First-principles data

According to DFT-r2SCAN, Zr₄Ir₃Pt in Pm has an elastic constant (C11) of 246 GPa, an elastic constant (C12) of 171 GPa, an elastic constant (C13) of 166 GPa, an elastic constant (C22) of 284 GPa, an elastic constant (C23) of 155 GPa and an elastic constant (C33) of 162 GPa.
At the r²SCAN+rVV10 level, La₄Sb₂PSe in P2/m shows an elastic constant (C44) of 55.4 GPa, an elastic constant (C55) of 55.6 GPa, an elastic constant (C66) of 38.9 GPa, an elastic constant (C15) of -20.8 GPa, an elastic constant (C25) of 20.1 GPa and an elastic constant (C35) of -0.7 GPa.
At the DFT-r2SCAN level, NbS (niobium monosulfide) in I4₁md shows an elastic constant (C11) of 337 GPa, an elastic constant (C12) of 128 GPa, an elastic constant (C13) of 125 GPa, an elastic constant (C33) of 280 GPa, an elastic constant (C44) of 101 GPa and an elastic constant (C66) of 124 GPa.
According to DFT-r2SCAN, AgTe2O6 in P-31m has an elastic constant (C11) of 200 GPa, an elastic constant (C12) of 134 GPa, an elastic constant (C13) of 38.7 GPa, an elastic constant (C33) of 59.5 GPa, an elastic constant (C44) of 7.8 GPa and an elastic constant (C15) of -1.9 GPa.
At the DFT-r2SCAN level, MnCo5Ga6 in Immm shows an elastic constant (C44) of 115 GPa, an elastic constant (C55) of 40.0 GPa and an elastic constant (C66) of 112 GPa.
According to DFT-r2SCAN, HfZr2Se4 in C2/m has an elastic constant (C44) of 54.2 GPa, an elastic constant (C55) of 40.8 GPa, an elastic constant (C66) of 44.9 GPa, an elastic constant (C15) of -11.6 GPa, an elastic constant (C25) of 17.2 GPa and an elastic constant (C35) of 19.3 GPa.
According to DFT-r2SCAN, Ca₂Ni₅Zn₅ in Pmmm has an elastic constant (C44) of 48.7 GPa, an elastic constant (C55) of 51.5 GPa and an elastic constant (C66) of 65.8 GPa.
According to r²SCAN+rVV10, C₅H₁₀F₂N₂ in C2/c has an elastic constant (C46) of 2.2 GPa.
At the DFT-r2SCAN level, FePd₆Bi in Fm3̄m shows an elastic constant (C11) of 214 GPa, an elastic constant (C12) of 137 GPa and an elastic constant (C44) of 74.4 GPa.
At the DFT-r2SCAN level, Heusler Fe₂TiSn in Fm3̄m shows an elastic constant (C11) of 204 GPa, an elastic constant (C12) of 96.6 GPa and an elastic constant (C44) of 92.8 GPa.
According to r²SCAN+U, FeB2O4 in P-1 has an elastic constant (C45) of 8.9 GPa, an elastic constant (C46) of 1.8 GPa and an elastic constant (C56) of -37.9 GPa.
At the DFT-r2SCAN level, Hf₃NiPd₂GaAl₂ in Amm2 shows an elastic constant (C44) of 79.5 GPa, an elastic constant (C55) of 101 GPa and an elastic constant (C66) of 101 GPa.
At the r²SCAN+U level, InWO₂ in C2/m shows an elastic constant (C46) of -8.4 GPa.
According to DFT-r2SCAN, Y₄Zn₂In₅ in P2/m has an elastic constant (C11) of 106 GPa, an elastic constant (C12) of 42.6 GPa, an elastic constant (C13) of 48.5 GPa, an elastic constant (C22) of 65.2 GPa, an elastic constant (C23) of 63.8 GPa and an elastic constant (C33) of 97.1 GPa.
According to DFT-r2SCAN, Sc₆Te₂Se in C2/m has an elastic constant (C44) of 54.5 GPa, an elastic constant (C55) of 41.6 GPa, an elastic constant (C66) of 65.5 GPa, an elastic constant (C15) of -8.5 GPa, an elastic constant (C25) of -2.2 GPa and an elastic constant (C35) of 8.5 GPa.
According to DFT-r2SCAN, CaSO₃ (calcium sulfite) in Ama2 has an elastic constant (C44) of 19.3 GPa, an elastic constant (C55) of 45.3 GPa and an elastic constant (C66) of 24.3 GPa.